First-principles data

When TiMo$_{7}$N$_{8}$ (P3m1, trigonal) is calculated with DFT (PBE), the average DOS within approximately ±0.4 eV of the Fermi level is 0.465 states/eV per atom.
We ran DFT (PBEsol) on neutral Si on the Co site (Si$_{Co}$) in fluorite-type CoSi$_{2}$ (24-site supercell) and found that its average DOS within approximately ±0.4 eV of the Fermi level is 0.251 states/eV per atom.
When Cd substituting for Sn (Cd$_{Sn}$) (site 4 of 4) in Ag$_{5}$CuSn$_{2}$ (Pm, monoclinic) (12.5% Cd-doped) is calculated with DFT (r2SCAN), the average DOS within approximately ±0.4 eV of the Fermi level is 0.270 states/eV per atom.
We ran DFT (PBEsol) on In substituting for Sn (site 2 of 2) in Ag3Cu3Sn2 (Pm) (25% In) (remark: doubtful) and found that its average DOS within approximately ±0.4 eV of the Fermi level is 0.236 states/eV per atom.